First-principles data

## CoRh2TeO8 (Cmmm)
r2SCAN+U results
net moment: 0.00 μB/atom

## SnCuBiSe<sub>3</sub> (P2<sub>1</sub>/m, #11)
r2SCAN+rVV10 shifted to the HSE06 gap results
refractive index at 589 nm (nearly perpendicular to the bc plane): 5.06
refractive index at 589 nm (at 7° from c): 4.90
refractive index at 589 nm (along b): 5.96

## V<sub>3</sub>CrMgS<sub>8</sub> (R3m, #160)
DFT (r2SCAN) results
energy of formation: -1.15 eV/atom

## Zr<sub>6</sub>C<sub>2</sub>N (P4<sub>2</sub>/mnm, #136)
DFT (r2SCAN) results
shear modulus: 94.3 GPa
Young's modulus: 238 GPa
Poisson ratio: 0.26
density: 6.42 g/cm³
hydrostatic bulk modulus: 168 GPa
universal anisotropy index: 0.33

## InRh<sub>3</sub>Zr<sub>2</sub> (P-3m1, #164)
DFT (r2SCAN) results
plasma frequency: 3.25 eV
rms Fermi velocity: 2.86 ×10⁵ m/s
resistivity times mean free path: 14.5 ×10⁻¹⁶ Ω m²
lowest plasma frequency: 3.18 eV
highest plasma frequency: 3.39 eV
resistivity times mean free path along best axis: 12.9 ×10⁻¹⁶ Ω m²

## MnB4 (Pnnm)
DFT (r2SCAN) results
elastic constant (C11): 555 GPa
elastic constant (C12): 82.6 GPa
elastic constant (C13): 107 GPa
elastic constant (C22): 937 GPa
elastic constant (C23): 86.0 GPa
elastic constant (C33): 538 GPa

## Al<sub>3</sub>Ga<sub>8</sub>Mg<sub>3</sub> (Immm, #71)
DFT (r2SCAN) results
interband ε2 (0.5 eV): 139
interband ε2 (0.75 eV): 86
interband ε2 (1 eV): 63
interband ε2 (1.25 eV): 49
interband ε2 (1.5 eV): 52
interband ε2 (2 eV): 37

## GaInPt<sub>2</sub>Ba (P4/nmm, #129)
DFT (r2SCAN) results
interband ε2 (0.5 eV): 58
interband ε2 (0.75 eV): 45
interband ε2 (1 eV): 29
interband ε2 (1.25 eV): 23
interband ε2 (1.5 eV): 21
interband ε2 (2 eV): 14

## Sn<sub>3</sub>Rh<sub>4</sub>Te (Pm, #6)
DFT (r2SCAN) results
resistivity times mean free path along worst axis: 64.2 ×10⁻¹⁶ Ω m²

## SnPt<sub>4</sub>Ca<sub>2</sub>Si<sub>3</sub> (P-4m2, #115)
DFT (r2SCAN) results
interband ε2 (3 eV): 6.4
interband ε2 (5 eV): 6.6

## Y2Pd5Cu (Pbam)
DFT (r2SCAN) results
energy of formation: -0.81 eV/atom

## Sr<sub>6</sub>Si<sub>2</sub>NCl (Fm-3m, #225)
r2SCAN+rVV10 results
volume: 29.7 Å³/atom

## MgRh5 (Cmmm)
DFT (r2SCAN) results
states at the Fermi level: 1.23 per eV per atom

## Yb<sub>2</sub>CaLi<sub>4</sub>As<sub>2</sub>P<sub>2</sub> (Immm, #71)
DFT (r2SCAN) results
states at the Fermi level: 0.54 per eV per atom

## BaY2Mo4O16 (C2/c)
DFT (r2SCAN) results
electrons per atom (filled shells, O 2p): 4.8
band centre from the valence band top (filled shells, O 2p): -2.13 eV

## ScMnLiCl<sub>6</sub> (P-31c, #163)
r2SCAN+U results
nearest neighbours (Sc–Cl): 2.49 Å
nearest neighbours (Li–Cl): 2.54 Å
nearest neighbours (Mn–Cl): 2.57 Å

## CsSb<sub>2</sub>F<sub>7</sub> (C2/c, #15)
DFT (r2SCAN) results
electrons per atom (filled shells, Cs 5p): 6.0
band centre from the valence band top (filled shells, Cs 5p): -5.60 eV
electrons per atom (filled shells, Sb 5s): 1.6
band centre from the valence band top (filled shells, Sb 5s): -4.96 eV
electrons per atom (filled shells, Sb 5p): 1.2
band centre from the valence band top (filled shells, Sb 5p): -3.49 eV

## BaAg8Se6 (R-3)
r2SCAN+rVV10 results
field gradient Vzz (Ba): -4.46 ×10²¹ V/m²
field gradient's asymmetry (Ba): 0.00
quadrupole coupling size (Ba): 25.4 MHz
highest NQR line (Ba): 12.7 MHz
field gradient Vzz (Se): -12.9 ×10²¹ V/m²
field gradient's asymmetry (Se): 0.34

## RhCoAc<sub>2</sub>O<sub>6</sub> (P2<sub>1</sub>/c, #14)
r2SCAN+U results
volume: 12.9 Å³/atom

## Co5Si (Cmmm)
DFT (r2SCAN) results
nearest neighbours (Co–Co): 2.44 Å
nearest neighbours (Co–Si): 2.47 Å

## C<sub>12</sub>H<sub>15</sub>ClN<sub>2</sub>OS (P-1, #2)
r2SCAN+rVV10 results
energy of formation: -0.12 eV/atom

## Ag<sub>6</sub>Mg<sub>2</sub>Ca<sub>3</sub> (Im-3m, #229)
DFT (r2SCAN) results
field gradient Vzz (Ca): 1.46 ×10²¹ V/m²
field gradient's asymmetry (Ca): 0.00
quadrupole coupling size (Ca): 1.45 MHz
highest NQR line (Ca): 0.310 MHz
field gradient Vzz (Mg): 1.67 ×10²¹ V/m²
field gradient's asymmetry (Mg): 0.00

## SrFe<sub>3</sub>C<sub>4</sub>O<sub>12</sub> (R3, #146)
r2SCAN+U results
density: 3.77 g/cm³

## AgPd<sub>4</sub>Se (P2<sub>1</sub>/m, #11)
DFT (r2SCAN) results
permittivity at 633 nm (ε1): -5.9
permittivity at 633 nm (ε2): 21

## MnFeSi2 (P4/mmm)
DFT (r2SCAN) results
site moments (Mn): 0.80 μB
site moments (Fe): -0.09 μB

## RhMo<sub>2</sub>Ti<sub>8</sub> (C2/m, #12)
DFT (r2SCAN) results
interband ε2 (3 eV): 18
interband ε2 (5 eV): 9.9

## V<sub>2</sub>Sc<sub>2</sub>MgO<sub>8</sub> (C2, #5)
r2SCAN+U results
bulk modulus: 116 GPa

## CrCu<sub>3</sub>S<sub>4</sub> (P-43m, #215)
DFT (r2SCAN) results
mean Bader basin volume (Cu): 13.4 Å³
mean Bader basin volume (Cr): 9.4 Å³
mean Bader basin volume (S): 26.6 Å³

## C<sub>15</sub>H<sub>16</sub>F<sub>3</sub>NO<sub>4</sub> (P-1, #2)
r2SCAN+rVV10 results
electron mass (at 6° from b): 1.3 m_e
electron mass (at 9° from the normal to the bc plane): 11 m_e
electron mass (at 9° from c): 24 m_e

## Cu<sub>3</sub>FeSc<sub>4</sub> (P4/mmm, #123)
DFT (r2SCAN) results
plasma frequency: 4.03 eV
rms Fermi velocity: 3.58 ×10⁵ m/s
resistivity times mean free path: 11.9 ×10⁻¹⁶ Ω m²
lowest plasma frequency: 1.86 eV
highest plasma frequency: 4.76 eV
resistivity times mean free path along best axis: 8.78 ×10⁻¹⁶ Ω m²

## KBaMnCl5 (C2/c)
r2SCAN+U+rVV10 results
effective density of valence states at 300 K: 1.5e+20 per cm³
distance to the next valence band of its spin: 0.00 eV
distance to the valence top of the other spin: 0.47 eV

## Zn<sub>2</sub>NiV (P4mm, #99)
DFT (r2SCAN) results
wavelength (dip in reflectance): 620 nm
reflectance (dip in reflectance): 53 %